DFT results

1. reaction CoCp(CO)2* + H* → Co(CO)2* + CpH* on Si-terminated CoSi2(111): harmonic transition-state theory on r²SCAN+rVV10//rev-vdW-DF2 (remark: the same calculation in rev-vdW-DF2 missed its lab check on barriers; DFT didn't follow the whole path) log10 of the forward rate constant in s⁻¹ (200 °C, per site at unit coverages) -3.0, log10 of the forward rate constant in s⁻¹ (300 °C, per site at unit coverages) -0.2, log10 of the forward rate constant in s⁻¹ (400 °C, per site at unit coverages) 1.8, log10 of the backward rate constant in s⁻¹ (300 °C, per site at unit coverages) -8.4
2. elementary step CF3CHO* + * → CF3CO* + H* on Ru(0001): harmonic transition-state theory on r²SCAN+rVV10//rev-vdW-DF2 (remark: the same calculation in rev-vdW-DF2 missed its lab check on barriers) log10 of the forward rate constant in s⁻¹ (200 °C) 12.0, log10 of the forward rate constant in s⁻¹ (300 °C) 12.3, log10 of the forward rate constant in s⁻¹ (400 °C) 12.5, log10 of the backward rate constant in s⁻¹ (300 °C, per site at unit coverages) 7.6, log10 of the reaction probability per collision from the gas (300 °C) 0.0